First-principles data

[ωB97M-V//ωB97X-D3(BJ)] gas-phase dissociative electron attachment e⁻ + HfMe(NMe2) → Hf(NMe2) + CH3⁻ (remark: not checked against measurements; the spin-orbit correction may lower a closed shell slightly too much): thermodynamic threshold energy at 0 K = 2.97 eV
[optB88-vdW//rev-vdW-DF2] reaction MoF* + H* → Mo* + HF* on Mo/Si-terminated tetragonal MoSi2(110) (remark: the same calculation in rev-vdW-DF2 missed its lab check; the saddle is only one stage's, and another may be higher; DFT didn't follow the whole path): reaction barrier referenced to the separately adsorbed reactants = 1.87 eV
[r²SCAN] NiAl (space group Pm-3m), freestanding [110]-oriented nanowire, 0.94 nm in diameter,, 24 atoms per repeat, as Al12Ni12, 300 K, current along the wire (remark: not checked against measurements): ballistic conductance Gb with EF shifted by -0.2 eV = 7.58 G₀, ballistic conductance Gb with EF shifted by -0.1 eV = 7.16 G₀, ballistic conductance Gb with EF shifted by +0.1 eV = 9.13 G₀, ballistic conductance Gb with EF shifted by +0.2 eV = 7.99 G₀
[r²SCAN] amorphous InGaZnO_x (In/Ga/Zn molar ratio 5/1/6), In atom (bonded to 5 O; 2.61 Å from the defect) at an O vacancy holding one H (charge -1; as H on metal; the missing O was bonded to 2 In and 2 Zn; nearest metals In at 1.6 Å, In at 1.9 Å, In at 2.5 Å, Zn at 2.5 Å and Zn at 2.8 Å) (remark: not checked against measurements; a learned potential made the glass; it may ionize in a larger cell; metals trap two of the electrons, and in HSE06 such forms are almost never as stable as charge +1; includes a lasting rearrangement of the glass; without the cell's charged background, about 0.2 eV higher per unit of positive charge; with the core hole its sign may differ): In 1s BE shift (initial state only) vs. mean In BE of the defect-free film = 0.10 eV, ΔEB(In 1s, initial state) with respect to the same site in the defect-free cell = 0.28 eV
[r²SCAN-D4//ωB97X-D3(BJ)] the gas-phase dissociative ionization e⁻ + MoCl5(OH) → MoCl5⁺ + OH + 2 e⁻ (remark: not checked against measurements): thermodynamic threshold energy at 0 K = 11.11 eV
[PBEsol] Al2Lu (space group Fd-3m), atomic site-swapping disorder, long-range order parameter 0.76, where 1 is ordered and 0 random: r.m.s. atomic displacement √⟨u²⟩ relative to the lattice sites = 0.17 Å, largest principal strain against the perfect crystal at equal volume (in any cell, uncertain by up to 2 points) = 0.9 %
[r²SCAN with half a core hole] reduced-density amorphous InGaZnO4 (ρ = 4.75 g cm⁻³), O atom (neighbours Ga at 1.82 Å (which has 3 O), Ga at 1.89 Å (4 O), In at 2.22 Å (5 O); 2.98 Å from the defect) at an O vacancy (charge +2; the missing O was bonded to 1 Ga and 2 Zn; nearest metals Ga at 2.5 Å, Zn at 2.8 Å, Zn at 2.9 Å, In at 3.0 Å and Ga at 3.7 Å), 1 eV broadening, energy scale calibrated to ZnO's measured peak (remark: such values missed their lab check; a learned potential made the glass): O K-edge NEXAFS peak position (5th of 5) = 543.8 eV
[scalar-relativistic r²SCAN] Cs + Pb system (two neutral atoms in free space), lowest electronic state found, the interaction energy over the bare nuclei's repulsion (remark: not checked against measurements; lacks spin-orbit coupling, which matters here): screening function of the repulsive pair potential at 1.2 Å = 0.00317, screening function of the repulsive pair potential at 1.3 Å = 0.00234, screening function of the repulsive pair potential at 1.4 Å = 0.00175, screening function of the repulsive pair potential at 1.5 Å = 0.00132, screening function of the repulsive pair potential at 1.6 Å = 0.000995, screening function of the repulsive pair potential at 1.8 Å = 0.000563
[ωB97X-D3(BJ)] transition state of the gas-phase ligand exchange Si(CH3)3(N(CH3)2) + AlCl3 → SiCl(CH3)3 + Al(N(CH3)2)Cl2, singlet path: Si-N distance (breaking bond) = 2.46 Å, order of the breaking silicon-nitrogen bond from Mayer analysis = 0.31, Al-Cl distance (breaking bond) = 2.26 Å, order of the breaking aluminum-chlorine bond from Mayer analysis = 0.66, forming Si–Cl bond length = 2.30 Å, Si–Cl Mayer bond order (forming bond) = 0.67
[r²SCAN+rVV10] Sn_Ga in free-standing monolayer GaS (remark: such values missed their lab check): (0/+1) defect level above the top of the valence band = 1.75 eV, (0/+1) defect level below the bottom of the conduction band = 1.06 eV, vacuum-aligned ε(+1/0) = -4.75 eV, (-1/0) defect level above the top of the valence band = 2.38 eV, (-1/0) defect level below the bottom of the conduction band = 0.42 eV, vacuum-aligned ε(0/-1) = -4.11 eV
[LAK + Landauer transport] asymmetric 41.0° grain boundary (1 -11 7)/(3 -3 1) (Σ57) in bcc Mo (remark: the same calculation in r2SCAN missed its lab check; a form of nearly equal energy has another resistance): areal resistance = 1.05 fΩ m², mean probability of electron backscattering into the (1 -11 7) grain for incidence from that grain = 54.9 %, mean probability of electron backscattering into the (3 -3 1) grain for incidence from that grain = 54.4 %, conductance per area from the Landauer formula = 0.5187 ×10¹⁵ S/m²
[HSE06-D3(BJ)//r²SCAN+rVV10] F-Si(111) surface with each top Si atom singly terminated, etch step (*Si)3SiF + MeOH(g) → (*Si)3Si(OCH3) + HF(g) (MeOH replacing F), 1.15 nm² cell (remark: r2SCAN+rVV10 missed its lab check on barriers): ΔE‡ relative to the adsorbed reactants = 0.86 eV, relative TS energy (separated reactants = 0) = 0.59 eV, transition-state energy relative to the adsorbed products = 0.68 eV, max(E_later − E_earlier) over all pairs of states on the reaction pathway, desorption included = 0.86 eV
[r²SCAN ΔSCF] alpha-GaN, defect pair of the N self-interstitial and the N self-interstitial, charge +2, atom: N with 2 N at 1.29 to 1.37 Å and 1 Ga at 1.93 Å, part of the defect (remark: such values missed their lab check): initial-state term of ΔEB(N 1s) (defective minus perfect crystal) = 4.78 eV
[r²SCAN+rVV10] reduced-density amorphous SiO2, one H2 molecule, at one cell's bottleneck, in a ring of 9 Si and 9 O atoms, centred 2.32 Å from the nearest atom of the undisturbed glass, closest contact H to O 2.15 Å (remark: not checked against measurements; the glass is a bond-switching model): ETS − E_gas for permeation (TS: highest point of the easiest path through the glass, gas: free-gas reference state) = 0.17 eV, overall diffusion barrier along the optimal minimum-energy path (MEP) through the glass, referenced to the lowest-energy site = 0.28 eV, ZPE correction to the permeation barrier = 0.08 eV
[r²SCAN] interstitial H at the metastable form of the coincidence interface of Al3Sc(111) with N-terminated wurtzite AlN(000-1), one solute atom per 1.16 nm², matched at 4:13 surface cells, rotated by 13.9°, AlN strained by 3.2% and 3.2% (remark: not checked against measurements; an idealized interface, with no sites tried inside the AlN; the clean interface may be only metastable): interstitial segregation energy from bulk Al3Sc at the lowest-energy segregation site (negative if exothermic) = -1.23 eV
[r²SCAN] gallium zinc oxide (amorphous, 5 Ga per 1 Zn), O atom (bonded to 3 Ga at 1.84 to 1.92 Å), defect-free, quenched sample 1 (remark: such values missed their lab check; a learned potential made the glass): C_Q(¹⁷O) = 4.84 MHz, quadrupolar asymmetry = 0.55
[PBEsol] hydroxylated α-Al2O3(0001), with 15.3 bridging OH per nm², band of the Al-O stretch of OH bonded to two Al and Hf (mixed with the skeletal bend at Al bonded to six O; motion of the slab's own bonds; one mode per cell) at the reacting site after the step O-H* + HfI4 → O-HfI3* + HI, 1.4 nm² cell (remark: the product may have lower forms): average length of the stretching bonds = 1.868 Å
[transition-state theory on optB88-vdW//r²SCAN+rVV10] OH-terminated amorphous HfO2 (6.7 OH nm⁻²), reaction O-H* + BuCCH → O-(BuCCH·H)* (BuCCH = 1-hexyne), 1.19 nm² cell, gas at 10 Pa (remark: r2SCAN+rVV10 missed its lab check on sticking probabilities; a lower path may exist; one patch of a glass that a learned potential made): lg(r_net / s⁻¹) per site, competing pathways excluded, T = 150 °C = -9.5, lg(r_net / s⁻¹) per site, competing pathways excluded, T = 250 °C = -8.1, lg(r_net / s⁻¹) per site, competing pathways excluded, T = 350 °C = -7.1, lg(r_net / s⁻¹) per site, competing pathways excluded, T = 450 °C = -6.4
[r²SCAN on r²SCAN+rVV10 geometries] Si4O5N2 in non-crystalline form, one HF molecule, at one cell's bottleneck, in a ring of 8 Si, 3 N and 5 O atoms, centred 1.91 Å from the nearest atom of the undisturbed glass, closest contact H to O 1.80 Å (remark: not checked against measurements; a learned potential made the glass; for the intact gas, which may also react with the glass): ETS − E_gas for permeation (TS: highest point of the easiest path through the glass, gas: free-gas reference state) = 0.75 eV, overall diffusion barrier along the optimal minimum-energy path (MEP) through the glass, referenced to the lowest-energy site = 1.12 eV
[HSE06 on r²SCAN geometries] amorphous InGaZnO_x (In/Ga/Zn molar ratio 1/3/6), In atom (neighbours O at 2.09, 2.12, 2.16, 2.24 and 2.27 Å; nearest metal Ga at 2.87 Å; 3.78 Å from the defect) at an O vacancy (charge +1; the missing O was bonded to 2 Ga and 1 Zn; nearest metals Ga at 1.7 Å, Ga at 1.7 Å, Zn at 2.0 Å, Zn at 3.1 Å and Zn at 3.5 Å) (remark: not checked against measurements; a learned potential made the glass; this method's Ga and In couplings were 30 to 70% too small in two measured radicals; the isotropic part lacks core polarization; this form is never the stable one in HSE06): isotropic part of the ¹¹⁵In hyperfine tensor = 122 MHz, ¹¹⁵In hyperfine coupling tensor principal component (smallest in magnitude) = 120 MHz, ¹¹⁵In hyperfine interaction along the principal axis of second-strongest coupling = 120 MHz, strongest principal hyperfine coupling to the indium-115 nucleus = 128 MHz
[transition-state theory on ωB97M(2)//PBE0-D3(BJ)] gas-phase reaction HfMe4 + NH3 → HfMe3(NH2) + CH4 (remark: not checked against measurements; the barrier from the reactants' complex may be much higher): log10(k′/s⁻¹), with k′ the pseudo-first-order rate constant at 100 Pa co-reactant and 200 °C = -1.0, log10(k′/s⁻¹), with k′ the pseudo-first-order rate constant at 100 Pa co-reactant and 300 °C = -0.2, log10(k′/s⁻¹), with k′ the pseudo-first-order rate constant at 100 Pa co-reactant and 400 °C = 0.3
[r²SCAN] RuSi (space group Pm-3m), exchange of a host Si atom with a neighboring Si vacancy, 2.91 Å jump with fractional vector 1, 0, 0 (remark: not checked against measurements): migration barrier = 1.91 eV
[HSE06 on r²SCAN geometries] amorphous InGaZnO_x (In/Ga/Zn molar ratio 1/1/2), O atom (neighbours Zn at 1.95 Å (which has 4 O), Zn at 1.98 Å (4 O), Zn at 1.98 Å (4 O), In at 2.24 Å (4 O); 3.75 Å from the defect) at an O vacancy (charge +1; the missing O was bonded to 2 In and 1 Ga; nearest metals In at 2.1 Å, Ga at 2.5 Å, In at 2.6 Å, Zn at 3.1 Å and In at 4.0 Å) (remark: not checked against measurements; a learned potential made the glass; this form is never the stable one in HSE06): isotropic component of the ¹⁷O hyperfine tensor = -69.1 MHz, principal value of A(¹⁷O) with the smallest magnitude = -55.0 MHz, intermediate-magnitude ¹⁷O A-tensor principal component = -55.3 MHz, largest-magnitude principal value of the ¹⁷O hyperfine tensor = -96.9 MHz
[harmonic transition-state theory on r²SCAN+rVV10//rev-vdW-DF2] the reaction BHOC(CH3)(CHC(CH3)(O))* → acac* + BH* on Ru(0001), acac: acetylacetonate (remark: the same calculation in rev-vdW-DF2 missed its lab check on barriers): log10 of the forward rate constant in s⁻¹ at 200 °C = 0.4, log10 of the forward rate constant in s⁻¹ at 300 °C = 2.6, log10 of the forward rate constant in s⁻¹ at 400 °C = 4.2, log10 of the backward rate constant in site⁻¹ s⁻¹ at 300 °C and unit coverages = 7.7
[r²SCAN+rVV10] bare bixbyite-type Y2O3(111), top Y atom (originally bonded to 5 O) carrying 3 hfac (the surface has 3 H on its O atoms), 1.94 nm² cell (remark: a state may be metastable): Bader charge on Y = 2.22 e, total ligand charge from Bader analysis = -2.79 e, Δz(Y), outward positive = 0.04 Å, minimum bond length of the Y atom to the surface = 2.13 Å, remaining surface coordination of the Y atom, ligands excluded = 4
[harmonic transition-state theory on rev-vdW-DF2] formation of Mo(NH2)F4* and F* from Mo(NH2)F5* on the Mo/N-terminated β-Mo2N(001) slab (remark: this method missed its lab check on barriers): log10 of the forward rate constant in s⁻¹ at 200 °C = 9.8, log10 of the forward rate constant in s⁻¹ at 300 °C = 10.2, log10 of the forward rate constant in s⁻¹ at 400 °C = 10.5, log10 of the backward rate constant in site⁻¹ s⁻¹ at 300 °C and unit coverages = -8.5
[ωB97M-V/SMD//B3LYP-D4 with no outer waters] aqueous species Mo(OH)2(H2O)4⁺, octahedral, quartet: E_HOMO = -7.944 eV, E_LUMO (possibly a diffuse state) = 0.441 eV, implicit-solvent free energy of solvation = -376.0 kJ/mol, dipole moment relative to the centre of mass = 8.28 D
[r²SCAN+rVV10] bare Cu(111), dicarbonyl(cyclopentadienyl)(ethyl)ruthenium adsorbed, 0.88 nm² cell: supercell dipole moment change due to adsorption, positive when the positive end points to the vacuum = 0.34 e Å, work function change ΔΦ on adsorption = -0.69 eV, adsorption-energy ZPE correction = -0.04 eV, molar entropy of adsorption (harmonic) at 250 °C and 1 bar = -178 J/(mol K)
[r²SCAN+rVV10 on r²SCAN geometries] Al interstitial in a-ZnSnO3, charge +3, Fermi level at mid-gap, mean over cells' lowest sites (remark: not checked against measurements; a learned potential made the glass): solution energy relative to bulk Al = -6.62 eV, solution energy with a gas-phase Al atom as reference = -10.36 eV
[r²SCAN+rVV10] alpha-PbO2-type polymorph of TiO2 with 1 dysprosium and 1 tantalum co-substituted for titanium in every 8 formula units, lowest arrangement found, stress-free, space group C2 (remark: not checked against measurements; the α-PbO2-type cell is partly reconstructed; the α-PbO2-type cell's phonons weren't tested): length of the shortest cell axis = 4.646 Å, second-longest lattice constant = 4.973 Å, longest unit-cell edge = 5.417 Å, cell volume divided by the number of formula units = 31.23 Å³, Δr_max from ideal atomic positions = 0.69 Å
[r²SCAN] sinoite (Si2N2O), C-for-N substitution, charge -1, C1 symmetry: interatomic distance d_C–Si from the defect C, averaged over 3 adjacent Si atoms = 1.738 Å, total spin moment m_spin = 0 μ_B
[a collision-limit estimate on CCSD(T)//PBE0-D3(BJ)] gas-phase reaction P(OH) → P + OH (remark: not checked against measurements): log10 of the upper limit to the high-pressure-limit rate constant (s⁻¹) at 200 °C = -23.2, log10 of the upper limit to the high-pressure-limit rate constant (s⁻¹) at 300 °C = -16.5, log10 of the upper limit to the high-pressure-limit rate constant (s⁻¹) at 400 °C = -11.7